Simulation summary

GaAlTe2 in P-6m2 was studied in r2SCAN+rVV10, where its bulk modulus equals 26 GPa.
Within r2SCAN, GeIn3O6 in Cmc21 is found to have a bulk modulus of 143 GPa.